Simulation summary

α-cristobalite SiO2(101) with 4.9 single silanols per nm², O atom (in C5H5FeO3; bonded to O and C; one of 2 alike) of the adsorbed product of the step O-Fe(C5H5)* + O3 → O-Fe(C5H5O3)* (earlier: FeCp2 binds at O-H and loses Cp as CpH), coverage 0.61 per nm² by r²SCAN ΔSCF on r²SCAN+rVV10 geometries (remark: not checked against measurements; the product may have lower forms; less sure, as electrons probably drifted into a level that the hole pulls down) → core-level O 1s binding-energy shift (relative to O bonded to O in gaseous O3) -2.70 eV, final-state (screening) part of the O 1s shift (relative to O bonded to O in gaseous O3) -1.71 eV
reaction TiCpCl3* → TiCpCl2* + Cl* on Al-terminated γ-TiAl(110) precovered with 17.5 Al per nm², slab cell with a surface area of 1.37 nm² by harmonic transition-state theory on rev-vdW-DF2 (remark: this method missed its lab check on clean surfaces' barriers; may be too fast, as any rise to the separated fragments isn't counted) → log10 of the reaction probability per collision from the gas (300 °C) 0.0
alpha-Al$_2$O$_3$ [No. 167], F–Y complex (F$_{\mathrm{O}}$–Y$_{\mathrm{Al}}$), charge 0, spin 1/2, about C1 symmetry, nucleus: Al with 5 O at 1.78 to 2.11 Å, 2.73 Å from the atom with the most spin by r²SCAN on HSE06 geometries (remark: this charge is never the stable one; the isotropic part lacks core polarization) → isotropic ²⁷Al hyperfine coupling a 718 MHz, axial ²⁷Al hyperfine coupling b (A∥ = a + 2b) 32.8 MHz
pyridine/clean TaC(100), adsorbed without dissociation, 0.78/nm² by vdW-DF2 → shortest bond from adsorbate N to surface Ta 2.41 Å
a-Al$_2$O$_3$/a-InGaZnO$_4$ stack, O atom (bonded to 1 Ga at 1.97 Å, 1 Zn at 2.09 Å and 2 In at 2.11 to 2.45 Å; 1.2 Å from the defect's centre; 6.8 Å into the amorphous InGaZnO4 from the other interface) at an O vacancy (charge +2; 6.4 Å into the amorphous InGaZnO4 from the interface) in a stack by r²SCAN ΔSCF on HSE06 geometries (remark: atoms' shifts narrowly missed their lab check; one small model of the interface; includes a wider rearrangement of the stack; atoms move off their sites; the defect has rebonded away from its first site) → core-level O 1s binding-energy shift (relative to the same atom without the defect) 1.15 eV
Si$_3$N$_4$ on polar-face GaN, N vacancy (charge -1; 6.0 Å into the GaN from the interface at the N face (000-1) of GaN; nearest its centre are Ga at 1.8 Å, Ga at 1.8 Å and Ga at 1.8 Å) in a stack by PBEsol on HSE06 geometries (remark: atoms' shifts narrowly missed their lab check; one small model of the interface) → initial-state Ga 2p binding-energy shift caused by the defect (one atom 3.2 Å from the defect's centre) -0.39 eV, initial-state N 1s binding-energy shift caused by the defect (one atom 3.2 Å from the defect's centre) -0.46 eV, initial-state N 1s binding-energy shift caused by the defect (mean over 5 atoms 3.3 Å from the defect's centre) -0.50 eV, initial-state N 1s binding-energy shift caused by the defect (one atom 3.4 Å from the defect's centre) -0.69 eV
a-In-Zn-O (cation ratio In:Zn = 5:1), O atom (bonded to 4 In; 2.30 Å from the defect) at an O vacancy (charge +2; the missing O was bonded to 3 In; nearest metals In at 2.3 Å, In at 2.5 Å, In at 3.0 Å, In at 3.6 Å and In at 3.7 Å) by r2SCAN (remark: such values missed their lab check; a learned potential made the glass; includes a lasting rearrangement of the glass) → quadrupole coupling C_Q of ¹⁷O 3.97 MHz, field-gradient asymmetry η 0.46
Si-H oxidation in Si(SiH$_3$)(OH)$_2$-H by H$_2$O$_2$ with F⁻ in water (Si cluster model), 3 further explicit H2O molecules, [etchant] 1 M, preassociated, alternative path, multistep oxidation pathway by DLPNO-CCSD(T)/CBS//B3LYP-D4 plus ωB97M-V/SMD solvation (remark: this method missed its lab check) → Gibbs energy barrier at 25 °C (largest rise from the reactants or any minimum reached first) 90.9 kJ/mol
thermal ALD of Cu on Cu(111) from Cu(acac)2, then O2, then H2, doses: 10 Pa for 2 s then 100 Pa for 10 s then 100 Pa for 10 s, with 5 s purges, acac: acetylacetonate by a mean-field microkinetic model on RPBE//rev-vdW-DF2 (worse than guessing on published processes) (remark: this model missed its lab check; the precursor already loosens a ligand as it lands; the model has no sink for the precursor's carbon, so any that stays limits growth; saturation is unsure, as dense layers rebuild the surface; no growth of Cu; that may be false, as this functional puts deposition too far uphill) → net Cu growth per cycle (300 °C) 0.00 atoms/nm², net Cu growth per cycle (400 °C) 0.00 atoms/nm²
GaN, B–N complex (B$_{\mathrm{Ga}}$–N$_{\mathrm{i}}$), charge +2, Cs symmetry, local vibrational mode: the 2nd highest of 11 by r2SCAN → isotope shift of the harmonic wavenumber (¹⁰B in place of ¹¹B at the defect's B) 36.5 cm-1
amorphous In-Ga-Zn oxide (In:Ga:Zn = 2:3:1), O atom (bonded to 1 In and 2 Ga; 3.17 Å from the defect) at an O vacancy (charge +2; the missing O was bonded to 1 In and 2 Ga; nearest metals Ga at 1.9 Å, Ga at 2.3 Å, In at 2.5 Å, In at 3.0 Å and Ga at 3.2 Å) by HSE06 on r²SCAN geometries (remark: such values missed their lab check; a learned potential made the glass) → quadrupole coupling C_Q of ¹⁷O 4.93 MHz
NbSi$_2$ [No. 180], Be solute, chemical potentials bounded by the elemental phases or spontaneous vacancy formation, competing compounds not considered by RPBE on r²SCAN geometries (remark: not checked against measurements) → equilibrium activation energy of diffusion as an interstitial, from its most stable site (Nb-rich) 2.97 eV, equilibrium activation energy of diffusion as an interstitial, from its most stable site (Si-rich) 2.18 eV
OH/H-terminated Si(100)-(2×1), one OH and one H per dimer, with the OH groups all on one side of the row, etch step (*Si)2(*SiH)Si(OH) + HBr(g) → (*Si)2(*SiH)SiBr + H2O(g) (HBr replacing OH), 1.18 nm² slab cell by HSE06-D3(BJ)//r²SCAN+rVV10 (remark: not checked against measurements; a proton is already shared or passed in the adsorbed state; the surface is metastable, as it has a lower form) → adsorption energy before reaction (negative if bound) -0.57 eV
SiH$_2$CH$_3$ adsorbate on the Ni/Si-terminated NiSi(111) slab with a pre-existing Si adlayer of 2.6 atoms nm⁻², slab cell with a surface area of 1.16 nm² by rev-vdW-DF2 → shortest bond from adsorbate Si to surface Si 2.36 Å, C-H bond length within the adsorbate 1.10 Å, C-Si bond length within the adsorbate 1.88 Å, Si-H bond length within the adsorbate 1.50 Å
Ge, vanadium at an interstitial site, at the measured lattice, charge +2, spin 3/2, about Td symmetry, nucleus: Ge with 4 Ge at 2.44 to 2.52 Å and 1 V at 2.58 Å, 2.58 Å from the atom with the most spin, mean of 4 alike by r²SCAN on HSE06 geometries (remark: the isotropic part lacks core polarization) → isotropic ⁷³Ge hyperfine coupling a 4.79 MHz, axial ⁷³Ge hyperfine coupling b (A∥ = a + 2b) 0.20 MHz
ZrC [No. 225], (210) face, 15.8 Å thick slab, stepped cleavage, 4.71 × 10.54 Å surface cell, Zr atom 0.98 Å below the topmost atom by r2SCAN → Bader charge 1.96 e, shortest Zr-C distance 2.215 Å